formula, symmetry, case, method, remark, result
amorphous Al₂O₃ surface at a coverage of 7.2 OH per nm², -, "F atom (bonded to Mo; accepting an H bond from O; F-Mo 1.95 Å) of intact adsorbed MoF6, surface concentration Γ = 0.90 nm⁻²", r2SCAN ΔSCF on r2SCAN+rVV10 geometries, "not checked against measurements; one small patch, and a learned potential made the glass; the surface is metastable, as it has a lower form; includes a rearrangement of the slab; at best metastable, as a reacted form is lower; a bond of the surface opens", "ΔBE(F 1s) vs. F bonded to Mo in MoF₆(g) -3.59 eV; F 1s CLS in the initial-state approximation, relative to F bonded to Mo in isolated MoF₆ molecules -2.66 eV; final-state component ΔE_final of the F 1s shift from F bonded to Mo in MoF₆ gas -0.93 eV"
alpha-quartz SiO₂, "P3₂21, trigonal", "Sn substituting for Si complexed with F substituting for O, charge +1, atom: F with 1 Si at 1.61 Å, part of the defect", HSE06 ΔSCF on r2SCAN geometries, "such values missed their lab check, which had only other elements", F 1s core-level shift with respect to F_O in the +1 charge state -2.71 eV